DFT results

interstitial H near the interface of HfO2/SiO2 on Si(001) (model 2), 0.6 Å into the Si from interface 4, the lower (001) face of Si against SiO2, bonded to 1 O at charge +1, bonded to 1 Hf + 1 Si at charge -1, Fermi level at the VBM of Si, against H2 molecules; HISS (remark: one site in one model; not checked against measurements); defect formation energy in charge state 0: 1.62 eV
aqueous [WF5(H2O)]⁻, octahedral, triplet; B3LYP-D4/C-PCM with no outer waters; largest harmonic vibrational wave number ν̃: 3787 1/cm